Formula; Theory; Remark; Adsorption energy E_ads at the most favourable site (referenced to the free atom, positive means bound) [eV]; Energy relative to ½ Br2, at its deepest site [eV]; Energy relative to an adatom on the pristine sheet, at its deepest site [eV]
one Br atom on free-standing graphene with a four-atom hole (one C and its three neighbours); RPBE-D3(0) on r2SCAN+rVV10 geometries; barely checked against measurements; 1.14; -0.03; -0.34